DFT results

compound  space group  functional  mean distance d_avg of the 6 nearest atoms from the Na site [angstrom]
Fr2Cs3NaH6  Cm, no. 8  r²SCAN  2.798